Computed values

[PBEsol on HSE06 geometries] monoclinic HfO2 [P21/c], Mg on Hf's site next to Nb on Hf's site, charge 0, spin 1/2, about C1 symmetry, nucleus: O with 1 Mg at 2.17 Å and 2 Hf at 2.17 to 2.23 Å, with the most spin (remark: this charge is never the stable one): a_iso(¹⁷O) = -21.3 MHz, A_dip(¹⁷O) (A∥ = A_iso + 2A_dip) = -87.4 MHz, quadrupolar coupling constant χ of oxygen-17 = -9.58 MHz, net unpaired spin inside the atomic Voronoi polyhedron = 0.600 electrons
[r²SCAN on HSE06 geometries] ordered Hf0.5Zr0.5O2 [Pc, monoclinic], pair made of a Si-on-Hf substitution and the O self-interstitial (Si_Hf–O_i), polar orthorhombic phase, Hf and Zr in alternate (001) planes, charge +1, spin 1/2, about C1 symmetry, nucleus: O with 1 O at 1.31 Å and 1 Si at 1.83 Å, part of the defect and with the most spin (remark: this charge is never the stable one; in a test radical the isotropic part was over 25% off the all-electron value): a_iso(¹⁷O) = -75.8 MHz, A_dip(¹⁷O) (A∥ = A_iso + 2A_dip) = -93.5 MHz
[DD-PBE0 on HSE06 geometries] zinc-blende SiGe [F-43m], P on Ge's site next to interstitial O, an ordered alloy, charge 0, spin 1/2, about Cs symmetry, nucleus: O with 1 P at 1.59 Å and 1 Si at 1.64 Å, part of the defect, 1.59 Å from the atom with the most spin (remark: this charge is never the stable one; probably depends on the cell's size; sensitive to the k-mesh): a_iso(¹⁷O) = -29.8 MHz, A_dip(¹⁷O) (A∥ = A_iso + 2A_dip) = -0.18 MHz, quadrupolar coupling constant χ of oxygen-17 = -7.76 MHz, net unpaired spin inside the atomic Voronoi polyhedron = 0.024 electrons
[r²SCAN on HSE06 geometries] corundum (Al2O3), pair made of a Si-on-Al substitution and a Si-on-Al substitution (SiAl–SiAl), charge -1, spin 1/2, about C3 symmetry, nucleus: O with 4 Al at 1.85 to 1.98 Å, 4.11 Å from the atom with the most spin, mean of 3 alike (remark: this charge is never the stable one; in a test radical the isotropic part was over 25% off the all-electron value): a_iso(¹⁷O) = -3.70 MHz, A_dip(¹⁷O) (A∥ = A_iso + 2A_dip) = -0.42 MHz
[PBEsol on HSE06 geometries] α-quartz SiO2 [P3_221, trigonal], Hg-on-Si substitution (HgSi), charge -1, spin 1/2, about C2 symmetry, nucleus: O with 2 Si at 1.62 to 1.63 Å, 4.41 Å from the atom with the most spin, mean of 2 alike: a_iso(¹⁷O) = -0.25 MHz, A_dip(¹⁷O) (A∥ = A_iso + 2A_dip) = -2.89 MHz, quadrupolar coupling constant χ of oxygen-17 = -4.64 MHz, net unpaired spin inside the atomic Voronoi polyhedron = 0.016 electrons
[HSE06] monoclinic ZrO2 [P21/c], N on O's site next to N on O's site, charge +1, spin 1/2, on the O site with 3 Zr at a mean 2.09 Å and the O site with 3 Zr at a mean 2.09 Å, about C1 symmetry, nucleus: O with 3 Zr at 2.06 to 2.12 Å, 2.74 Å from the atom with the most spin: a_iso(¹⁷O) = -6.16 MHz, A_dip(¹⁷O) (A∥ = A_iso + 2A_dip) = -3.01 MHz, quadrupolar coupling constant χ of oxygen-17 = -0.86 MHz, nuclear quadrupole coupling asymmetry η = 0.37, net unpaired spin inside the atomic Voronoi polyhedron = 0.017 electrons, PAW-sphere s spin population of the atom = 0.001 electrons
[DD-PBE0 on HSE06 geometries] C-type Y2O3, pair made of a Hf-on-Y substitution and the O self-interstitial (Hf_Y–O_i), charge 0, spin 1/2, on the Y site with 6 O at a mean 2.28 Å, about C1 symmetry, nucleus: O with 1 Hf at 2.11 Å, 1 O at 2.16 Å and 3 Y at 2.29 to 2.52 Å, part of the defect and with the most spin (remark: this charge is never the stable one): a_iso(¹⁷O) = -54.7 MHz, A_dip(¹⁷O) (A∥ = A_iso + 2A_dip) = -96.2 MHz, quadrupolar coupling constant χ of oxygen-17 = -10.9 MHz, net unpaired spin inside the atomic Voronoi polyhedron = 0.610 electrons
[HSE06] rutile TiO2, pair made of a F-on-O substitution and a Mg-on-Ti substitution (FO–MgTi), charge 0, spin 1/2, about C1 symmetry, nucleus: O with 3 Ti at 1.93 to 2.06 Å, 2.69 Å from the atom with the most spin, mean of 2 alike (remark: this charge is never the stable one): a_iso(¹⁷O) = -8.58 MHz, A_dip(¹⁷O) (A∥ = A_iso + 2A_dip) = -6.41 MHz, quadrupolar coupling constant χ of oxygen-17 = 1.88 MHz, nuclear quadrupole coupling asymmetry η = 0.88, net unpaired spin inside the atomic Voronoi polyhedron = 0.036 electrons, PAW-sphere s spin population of the atom = 0.001 electrons
[DD-PBE0 on HSE06 geometries] monoclinic Ga2O3, pair made of a C-on-O substitution and a Li-on-Ga substitution (CO–LiGa), charge +1, spin 1/2, on the Ga site with 6 O at a mean 2.00 Å and the O site with 4 Ga at a mean 2.01 Å, about Cs symmetry, nucleus: O with 1 C at 1.39 Å and 1 Ga at 1.90 Å, 1.39 Å from the atom with the most spin, mean of 2 alike (remark: this charge is never the stable one): a_iso(¹⁷O) = -23.5 MHz, A_dip(¹⁷O) (A∥ = A_iso + 2A_dip) = -16.1 MHz, quadrupolar coupling constant χ of oxygen-17 = -8.74 MHz, net unpaired spin inside the atomic Voronoi polyhedron = 0.090 electrons
[PBEsol on HSE06 geometries] MgO [Fm-3m, cubic], pair made of a Ga-on-Mg substitution and a Ga-on-Mg substitution (GaMg–GaMg), charge +1, spin 1/2, about C2v symmetry, nucleus: O with 5 Mg at 2.08 to 2.12 Å and 1 Ga at 2.16 Å, 2.16 Å from the atom with the most spin, mean of 2 alike (remark: this charge is never the stable one): a_iso(¹⁷O) = -107 MHz, A_dip(¹⁷O) (A∥ = A_iso + 2A_dip) = -8.93 MHz, quadrupolar coupling constant χ of oxygen-17 = -1.66 MHz, net unpaired spin inside the atomic Voronoi polyhedron = 0.068 electrons